DFT results

BiCdFeO4 in Cmcm by HSE06 => theoretical energy gap 2.87 eV
TiPd4Au4 in #139 by r2SCAN => modulus of the palladium nuclear quadrupole coupling e²Qq/h 99.3 MHz, highest nuclear quadrupole resonance frequency of palladium 29.0 MHz
Ra3Ta2O8 in #166 by r2SCAN => average Bader volume per Ra atom 27.3 Å^3, average Bader volume per Ta atom 11.7 Å^3, average Bader volume per O atom 17.0 Å^3
BaThWN4 in #11 by r2SCAN => energy above the convex hull 41 meV/atom, cohesive energy of the solid 6.28 eV/atom, ρ 7.56 g/cm^3, ΔHf (incl. SOC) -1.262 eV/atom